Computed values

Task: estimate the r2SCAN + spin-orbit coupling result for hexagonal Laves phase ScOs2 (remark: not checked against measurements).
Answer: Fermi surface area (both spin channels included) 24.8 Å⁻², average carrier speed at the Fermi level 3.00 ×10⁵ m/s and N(EF) 0.962 states/(eV atom)

Task: estimate the HSE06 result for O_S in free-standing monolayer 2H-MoS2 under 2% biaxial compressive strain (remark: such sites, shapes and spins missed their lab check).
Answer: net magnetic moment from spin at q = 0 0.0 μ_B, dNN(O–Mo), q = 0 2.03 Å and q_Bader(O), charge state 0 -1.07 e

Task: estimate the HSE06 result for an O vacancy near the interface of SiO2 on the polar faces of GaN (2.5 Å into the amorphous SiO2 from interface 1, the Ga face, (0001), of GaN against SiO2, at a site bonded to 2 Si) (remark: one site in one model; a lower state of another sort isn't counted; the defect moves or rebonds away from this site; a charge may be bound only by the small cell; this method missed its lab check).
Answer: E(+2/0) − EV, with EV of GaN 1.67 eV, (+2/0) charge transition level below the CBM of GaN 1.54 eV, (+2/0) charge transition level above the VBM of amorphous SiO2 2.72 eV and depth of the (+2/0) defect level below the conduction band edge of amorphous SiO2 4.75 eV

Task: estimate the r2SCAN+rVV10 result for antipolar orthorhombic (Pbca) ZrO2 with Ca on 6.25% of the cation sites and compensating vacancies on 3.12% of the O sites (stress-free, one quasi-random Zr30Ca2O62 cell).
Answer: mean qB(Ca) 1.59 e, mean qB(Zr) 2.68 e and mean qB(O) -1.35 e

Q: What does r2SCAN+rVV10 give for a surface Mo atom (bonded to O and 10 Mo, and to N of the adsorbate; 0.9 Å below the adsorbate-free surface's top heavy atom) beside reacted Ta(NMe2)5 (split into C8H24N4Ta (on Mo and O) and C2H6N (on Mo)) on Mo(110) slab with a p(2×1) array of O adatoms in threefold-coordinated hollows (½ monolayer) (surface coverage 0.89 nm⁻²) (remark: other products may be lower)?
A: The length of the Mo–O bond is 2.16 Å, the shortest Mo–Mo bond is 2.59 Å, the upper end of the Mo–Mo bond-length range is 3.28 Å and the Mo(surface)-N(adsorbate) bond distance is 2.19 Å.

Q: What does PBEsol ΔSCF on r2SCAN+rVV10 geometries give for an O atom (in C5MoO5; bonded to C, and to Si of the surface) of reacted Mo(CO)6 (split into C5MoO5 (on Si) and CO (on Si)) on clean (100) surface of silicon with p(2×2) ordering of buckled dimers (surface coverage 0.85 nm⁻²) (remark: not checked against measurements; other products may be lower)?
A: The core-level O 1s binding-energy shift (relative to O bonded to C in gaseous hexacarbonylmolybdenum) is -1.20 eV.

Task: estimate the HSE06 on r2SCAN geometries result for 3C-SiC (F-43m) with N on 3.7% of the C sites (1.8×10²¹ cm⁻³) (periodic array of neutral dopants, at the undoped r2SCAN lattice, no spin-orbit coupling) (remark: not checked against measurements).
Answer: εF − εc 0.722 eV

Q: What does ωB97M-V//r2SCAN+rVV10 give for tBuCOOH adsorbed on amorphous SiO2 with 4.1 OH per nm² (non-dissociative adsorption, θ = 0.69 nm⁻²) (remark: the same calculation in r2SCAN+rVV10 missed its lab check; one small patch, and a learned potential made the glass; the surface is metastable, as it has a lower form)?
A: The adsorption energy E_ads (negative = exothermic) is -1.30 eV.

Q: What does r2SCAN-D4//ωB97X-D3(BJ) give for the gas-phase ion-pair formation e⁻ + GaMe(OSiH3) → Ga(OSiH3)⁺ + CH3⁻ + e⁻ (remark: not checked against measurements)?
A: The Eth (thermochemical, 0 K) is 10.43 eV.

Q: What does RPBE//rev-vdW-DF2 give for the reaction 2 Ni(acac)2(g) + 1/2 Si2Cl6(g) + 31/2 H2(g) → Ni2Si(s) + 10 C2H4(g) + 3 HCl(g) + 8 H2O(g) (acac: acetylacetonate) (remark: this method missed its lab check, putting depositions too far uphill)?
A: The electronic contribution to the reaction energy is -1.00 eV, the reaction free energy at 200 °C with each gas at 1 bar is -3.57 eV, the reaction free energy at 300 °C with each gas at 1 bar is -4.45 eV and the reaction free energy at 400 °C with each gas at 1 bar is -5.26 eV.

Task: estimate the r2SCAN result for the Ir2Si-terminated MnP-type IrSi(101) / 2.4 O atoms per nm² / Ir2Si-terminated MnP-type IrSi(101) junction (listed from the bottom up, close-packed rows parallel, the two leads aligned) (remark: this method missed its lab check; an idealized interface; the parted faces rebuild).
Answer: work of separation W_sep at the weakest plane 3.33 J/m2

Q: What does optB88-vdW//r2SCAN+rVV10 give for Mo(CO)6 adsorbed on a full inhibitor layer of (dimethylamino)dimethyl(octyl)silane (bound by SiMe2(nOct)(NMe2) + H* → SiC10H23* + C2H7N; 2.7 per nm²) on amorphous Al2O3 with 7.2 OH/nm² (lateral cell area: 1.11 nm²) (remark: not checked against measurements; one patch of a glass that a learned potential made; the slab has a lower form)?
A: The E_ads of the molecule (negative = bound) is -1.06 eV.